Computed values

4H-carborundum in P63mc, no. 186, Cu-for-Si substitution (Cu(Si)), 4H polytype, charge +1, spin 1, on the hexagonal site of Si, about C1 symmetry, nucleus: Si with 4 C at 1.87 to 1.89 Å, 1.87 Å from the atom with the most spin by PBEsol on HSE06 geometries (remark: the isotropic part lacks core polarization) => A_iso(²⁹Si) 5.62 MHz, axial component b of the ²⁹Si hyperfine tensor (A∥ = a + 2b) -0.38 MHz